DFT results

[DFT (r2SCAN)] (0001)-oriented intermetallic Au₂Cu₃ surface (No. 166), 3.6 Å thick layer: surface energy per unit area = 1.41 J/m² [measured: Cu0.6Au0.4 (alloy): mean surface energy = 0.93 J/m² (1123 K)]